Computed values

Formula	System	Functional	Remark	Energy relative to AcBbA BaAcB stacking [meV per unit cell]	Interlayer gap Δz between the interfacial atomic planes [Å]
bilayer of α-In2Se3-type In2Te3 (fourfold side down) on α-In2Se3-type In2Te3 (fourfold side up) in AcBbA AcCbA stacking	bottom-up stacking notation, uppercase anions	rev-vdW-DF2	not checked against measurements; sensitive to the choice of valence shells	105.48	4.155